Computed values

r2SCAN+rVV10 gives Mn2ZnAs2 (C2/m, monoclinic) a max. atomic moment of 4.00 Bohr magnetons, a magnetization of 0.00 T and a FM stabilisation energy against the most favourable competing order of -256 meV per magnetic atom.
a fit to the RPA's screening (on r2SCAN's bands) gives SrGa2I4 (I4/mmm, tetragonal) an inverse screening length μ of 1.09 Å⁻¹.
anisotropic Eliashberg theory in PBEsol gives BaNF (C2/m, monoclinic) a superconducting transition temperature from anisotropic Eliashberg theory of 0.0 K.
r²SCAN predicts that FeSbTe (P21/c, monoclinic) has a density of 8.24 g cm⁻³ and an energy of cohesion of 3.14 eV atom⁻¹. Measurements on FeSbTe (P21/c) find a density of 7.97 g/cm³ (arsenopyrite type, 298 K, X-ray density).